{"formula": "Ba3FeN3", "sg": "P6_3/m", "xc": "r2SCAN", "formation energy from the elements [eV per atom]": -0.74}
{"formula": "Ru2TiSb", "sg": "I4/mmm", "xc": "r2SCAN-L", "formation energy from the elements [eV per atom]": -0.42}